First-principles data

a collision-limit estimate on r2SCAN-D4//PBE0-D3(BJ) gives the gas-phase reaction Sc(iPr-amd)3 → Sc(iPr-amd)2 + iPr-amd (iPr-amd: N,N'-diisopropylacetamidinato) (remark: not checked against measurements) a log10 of an upper bound on the high-pressure rate constant in s⁻¹ (200 °C) of -26.5, a log10 of an upper bound on the high-pressure rate constant in s⁻¹ (300 °C) of -18.0 and a log10 of an upper bound on the high-pressure rate constant in s⁻¹ (400 °C) of -12.0.
a collision-limit estimate on PBE0-D3(BJ) predicts that the gas-phase reaction SiF3(OiPr) → SiF2(OiPr) + F (remark: not checked against measurements) has a log10 of an upper bound on the high-pressure rate constant in s⁻¹ (200 °C) of -54.7, a log10 of an upper bound on the high-pressure rate constant in s⁻¹ (300 °C) of -42.1 and a log10 of an upper bound on the high-pressure rate constant in s⁻¹ (400 °C) of -33.2.
a collision-limit estimate on r2SCAN-D4//PBE0-D3(BJ) predicts that the gas-phase reaction [BaEt2]2 → 2 BaEt2 (remark: not checked against measurements) has a log10 of an upper bound on the high-pressure rate constant in s⁻¹ (200 °C) of -1.6, a log10 of an upper bound on the high-pressure rate constant in s⁻¹ (300 °C) of 2.1 and a log10 of an upper bound on the high-pressure rate constant in s⁻¹ (400 °C) of 4.7.
a collision-limit estimate on ωB97M(2)//PBE0-D3(BJ) gives the gas-phase reaction SiMe3(NMe2) → SiMe2(NMe2) + Me (remark: not checked against measurements) a log10 of an upper bound on the high-pressure rate constant in s⁻¹ (200 °C) of -23.8, a log10 of an upper bound on the high-pressure rate constant in s⁻¹ (300 °C) of -16.5 and a log10 of an upper bound on the high-pressure rate constant in s⁻¹ (400 °C) of -11.3.
a collision-limit estimate on ωB97M(2)//PBE0-D3(BJ) predicts that the gas-phase reaction In(SiH3)Cl2 → In(SiH3)Cl + Cl (remark: not checked against measurements) has a log10 of an upper bound on the high-pressure rate constant in s⁻¹ (200 °C) of -24.8, a log10 of an upper bound on the high-pressure rate constant in s⁻¹ (300 °C) of -17.4 and a log10 of an upper bound on the high-pressure rate constant in s⁻¹ (400 °C) of -12.2.
a collision-limit estimate on ωB97M(2)//PBE0-D3(BJ) gives the gas-phase reaction AuCl(vtms) → AuCl + SiMe3(vinyl) (vtms: vinyltrimethylsilane) (remark: not checked against measurements) a log10 of an upper bound on the high-pressure rate constant in s⁻¹ (200 °C) of -5.9, a log10 of an upper bound on the high-pressure rate constant in s⁻¹ (300 °C) of -1.6 and a log10 of an upper bound on the high-pressure rate constant in s⁻¹ (400 °C) of 1.3.
a collision-limit estimate on ωB97M-V//PBE0-D3(BJ) predicts that the gas-phase reaction PCl2(OH) → PCl2 + OH (remark: not checked against measurements) has a log10 of an upper bound on the high-pressure rate constant in s⁻¹ (200 °C) of -27.1, a log10 of an upper bound on the high-pressure rate constant in s⁻¹ (300 °C) of -19.3 and a log10 of an upper bound on the high-pressure rate constant in s⁻¹ (400 °C) of -13.7.
a collision-limit estimate on ωB97M-V//PBE0-D3(BJ) predicts that the gas-phase reaction Sn(iPr)Cl3 → SnCl3 + iPr (remark: not checked against measurements) has a log10 of an upper bound on the high-pressure rate constant in s⁻¹ (200 °C) of -8.9, a log10 of an upper bound on the high-pressure rate constant in s⁻¹ (300 °C) of -3.9 and a log10 of an upper bound on the high-pressure rate constant in s⁻¹ (400 °C) of -0.4.
a collision-limit estimate on PBE0-D3(BJ) gives the gas-phase reaction AlH3(thf) → AlH3 + THF (thf: tetrahydrofuran) (remark: not checked against measurements) a log10 of an upper bound on the high-pressure rate constant in s⁻¹ (200 °C) of 6.0, a log10 of an upper bound on the high-pressure rate constant in s⁻¹ (300 °C) of 8.0 and a log10 of an upper bound on the high-pressure rate constant in s⁻¹ (400 °C) of 9.3.
a collision-limit estimate on ωB97M-V//PBE0-D3(BJ) predicts that the gas-phase reaction GaMe2(NC4H8) → GaMe2 + NC4H8 (NC4H8: pyrrolidino) (remark: not checked against measurements) has a log10 of an upper bound on the high-pressure rate constant in s⁻¹ (200 °C) of -16.7, a log10 of an upper bound on the high-pressure rate constant in s⁻¹ (300 °C) of -10.4 and a log10 of an upper bound on the high-pressure rate constant in s⁻¹ (400 °C) of -6.0.
a collision-limit estimate on ωB97M-V//PBE0-D3(BJ) predicts that the gas-phase reaction BMe3(NMe3) → BMe3 + NMe3 (remark: not checked against measurements) has a log10 of an upper bound on the high-pressure rate constant in s⁻¹ (200 °C) of 12.6.
a collision-limit estimate on PBE0-D3(BJ) gives the gas-phase reaction PtBr2 → PtBr + Br (remark: not checked against measurements; spin-orbit coupling is treated only roughly) a log10 of an upper bound on the high-pressure rate constant in s⁻¹ (200 °C) of -15.9, a log10 of an upper bound on the high-pressure rate constant in s⁻¹ (300 °C) of -10.1 and a log10 of an upper bound on the high-pressure rate constant in s⁻¹ (400 °C) of -6.1.